Simulation summary

[r²SCAN+rVV10] polar orthorhombic HfO2 (space group 29) with cation-site Mg at 3.12% and compensating O vacancies on 1.56% of the O sublattice, Hf31MgO63 SQS (one configuration), (111) film, in-plane strain -1% biaxial, single domain, long axis labelled 1, polarization axis labelled 3 with its sense taken from the fluorite parent (remark: not checked against measurements): piezoelectric constant d33,f of a clamped film (along its normal) = -2.03 pm/V
[HSE06] monoclinic hafnium(IV) oxide, point defect Ir(Hf) (remark: spin-orbit coupling matters here, and is left out; less sure for a partly filled d or f shell; the host's gap may be too narrow): transition level above valence band (-1/-3) = 4.44 eV, transition level below conduction band (-1/-3) = 1.24 eV
[rev-vdW-DF2] reaction Rh(C2H4)2(Cp)* → Rh(cyclo[CCHCHCHCH])(C2H4)2* + H* on Rh(111) (remark: this method missed its lab check): activation barrier from the adsorbed reactant = 0.59 eV, energy of the transition state relative to the gas-phase reactant = -0.82 eV
[RPBE] Cu in hcp Ru at the symmetric tilt grain boundary with boundary plane (11-24) and rotation axis [1-100], areal solute density 1/0.65 nm⁻² (remark: the same calculation in r2SCAN missed its lab check): segregation energy from a substitutional site in bulk Ru (negative if bound) (most stable site) = -0.60 eV
[B3LYP-D4/C-PCM] the second transition state in the aqueous oxidation of the Si-Si bond of SiF-Si across the dimer of a nine-atom cage cut from Si(100) and capped with H (a cluster model of silicon) by HO2⁻, 3 further explicit waters, etchant at 1 mol/L, multistep oxidation; at this point: Si-Si breaks: Si-Si distance (bond to the leaving group) = 3.291 Å, magnitude of the imaginary frequency = 50 cm-1
[r²SCAN-D4//ωB97X-D3(BJ)] splitting of a free SbOBr3 molecule into neutral SbOBr2 and Br fragments (remark: not checked against measurements): bond dissociation energy at 0 K = 2.18 eV
[PBE0-D3(BJ)//ωB97X-D3(BJ)] electron-impact ion-pair formation from gas-phase TiOCl2 giving TiOCl⁺ and Cl⁻ (remark: not checked against measurements): thermochemical threshold energy at 0 K = 9.05 eV
[r²SCAN+rVV10] (2×1)-reconstructed Si(100) surface with each dimer atom capped by a single F, etch step Cl2(g) → Cl (on a further Si) + Cl (on a further Si), with the surface's Si-Si parted (the first reaction of Cl2 near the Si-Si back bond of (*Si)SiF3; once the site has reacted with 2 F2), cell area 1.18 nm²: change in the cell's outward dipole (at the transition state, from the surface before the step) = 0.03 e Å, change in the cell's outward dipole (with the products adsorbed, from the surface before the step) = 0.13 e Å
[optB88-vdW//PBE0-D3(BJ)] gas-phase reaction Al(dmap)I2 → Al(CH3N(CH2)CH2CH(CH3)O)I + HI, dmap: 1-dimethylamino-2-propoxide (remark: not checked against measurements): reaction enthalpy at 298 K = 260.9 kJ/mol
[ωB97M-V/SMD//B3LYP-D4] GaAs model cluster Ga(OH)2(H2O)-AsH2 at the second intermediate of its gallium–arsenic bond cleavage by H3PO4 in aqueous medium, 3 further explicit waters, etchant at 1 mol/L, a path on which the metal first binds the new group; at this point: with the bond whole and a new group other than water on the metal: Ga-As Wiberg bond order (bond to the leaving group) = 0.76, intrinsic atomic orbital charge on the central Ga = 1.20 e, intrinsic atomic orbital charge on the leaving As = 0.45 e
[HSE06 on r²SCAN geometries] amorphous In-Ga-Zn oxide (In:Ga:Zn = 2:2:1), O atom (bonded to 2 In and 2 Ga; 2.44 Å from the defect) at interstitial H (charge +1; as a hydroxyl; nearest metals Ga at 2.3 Å, Ga at 2.4 Å, Ga at 2.6 Å, Zn at 2.7 Å and In at 2.7 Å) (remark: such values missed their lab check; a learned potential made the glass): quadrupole coupling C_Q of ¹⁷O = -2.75 MHz
[r²SCAN+rVV10] monoclinic (P21/c) Hf0.5Zr0.5O2 with Ce on 6.25% of the cation sites, clamped to the polar phase's (111) plane at +2% biaxial strain, in its own lowest orientation, one quasi-random Hf15Zr15Ce2O64 cell: mean Bader charge of Ce = 2.41 e, mean Bader charge of Hf = 2.72 e, mean Bader charge of Zr = 2.68 e, mean Bader charge of O = -1.34 e